Computed values

* Ti2PdAl intermetallic (space group P4/mmm, tetragonal): r2SCAN theoretical band-gap energy 0.0 eV